Calculated properties

(010)-oriented orthorhombic Bi$_2$S$_2$Se surface (Immm, #71), 11.1-Å-thick slab by LDA → valence band maximum below the vacuum level 5.41 eV
triclinic Cd$_6$SeTe$_5$ (P1, #1), bromine on the selenium site ($\mathrm{Br_{Se}}$), 1 out of 4 by PBEsol → ΔE$_{sub}$ 0.53 eV
hexagonal CmCl$_3$ (P6$_3$/m, #176) by BEEF-vdW (remark: doubtful: it includes the strain energy of another functional's geometry) → ΔH$_f$ -2.31 eV per atom
HfZr2C3 (I4/mmm), (001) surface, 13.9 Å film by HSE06 → electronic density of states near the Fermi level (within about 0.2 eV) 0.095 states/eV per atom
Ba2LaNbO6 (C2/m), Zn substituting for Nb, 1 in 4 by PBEsol → ΔE$_{sub}$ 10.21 eV
(010)-oriented monoclinic Y$_4$N$_2$S$_2$Se surface (C2/m, #12), 3.8-Å-thick slab by HISS → valence band maximum below the vacuum level 6.44 eV
cubic Mn$_4$GeS$_8$ (F$\bar{4}$3m, #216) by HSE06 (remark: doubtful: it includes the strain energy of another functional's geometry) → ΔH$_f$ -0.59 eV per atom
monoclinic GeC (P2/m, #10) by B1WC → calculated bandgap energy 0.95 eV
(110)-oriented monoclinic Rb$_2$IrO$_2$F$_4$ surface (C2/m, #12), 15.5-Å-thick slab by r²SCAN → valence band maximum below the vacuum level 4.38 eV
(10$\bar{1}$0)-oriented rhombohedral RuCoNi$_2$ surface (R$\bar{3}$m, #166), 5.9-Å-thick slab by SevenNet-l3i5 (machine-learned potential) → surface energy per unit area 2.33 J m-2
(100)-oriented tetragonal Cd$_2$Zn$_3$S$_4$Se surface (I$\bar{4}$m2, #119), 7.9-Å-thick slab by AM05 → electron affinity χ 3.56 eV
Y3Ge2 (P4/mbm), (101) surface, 5.5 Å film by HSE06 → electron work function 3.20 eV